{"compound": "tetragonal Ga₅InY₂", "space_group": "I4/mmm", "system": "lattice fixed to that of Y₂Al₅In", "method": "DFT (PBE)", "Voigt–Reuss–Hill shear modulus [GPa]": 33.23, "VRH-averaged elastic modulus E [GPa]": 85.73, "C11 [GPa]": 121.3, "C12 [GPa]": 44.67, "C13 [GPa]": 42.18, "C33 [GPa]": 112.2}
{"compound": "Zn3HgSeSTe2", "space_group": "P3m1", "method": "PBE0", "computed bandgap [eV]": 0.9}